First-principles data

BaTe3 (barium tritelluride) in P-421m
functional: r²SCAN
net magnetization: 0.00 μB per atom

MnPdZn in Pnma
functional: r²SCAN
net magnetization: 0.00 μB per atom

Ni3Ge2 in R-3m
functional: r²SCAN
net magnetization: 0.00 μB per atom

Fe3CuAl6 in P4/mmm
functional: r²SCAN
net magnetization: 0.00 μB per atom

Mg2PdPt in P4/mmm
functional: r²SCAN
net magnetization: 0.00 μB per atom

GeS4 in P1
functional: r2SCAN+rVV10
net magnetization: 0.00 μB per atom

Sr9Mo7O24 in R-3
functional: r²SCAN
net magnetization: 0.10 μB per atom

Mo2O3 in R-3c
functional: r²SCAN
net magnetization: 0.00 μB per atom